DFT results

## PtPd3Si4 [P4mm]
PET-OMat-S (machine-learned potential) results
GH: 47.78 GPa
E_VRH: 129.7 GPa
elastic stiffness coefficient c11: 164.1 GPa
elastic stiffness coefficient c12: 141.8 GPa
elastic stiffness coefficient c13: 118.0 GPa
elastic stiffness coefficient c33: 307.6 GPa